Calculated properties

Formula; Space group; Functional; Heat of formation [eV/atom]
SrCu; Pm-3m; PBEsol; 0.10